Calculated properties

Ta3TiC4 (space group Pmmm, no. 47) was studied in DFT-LDA (remark: doubtful: the k-mesh, or the interpolation on it, may be too coarse), where its density of states within about 0.2 eV of the Fermi level equals 0.337 states/eV per atom.
Pt3PdSi2 (space group Amm2, no. 38) was studied in GGA-PBEsol, where its longest distance from Pd to its first shell of neighbours equals 2.860 Å.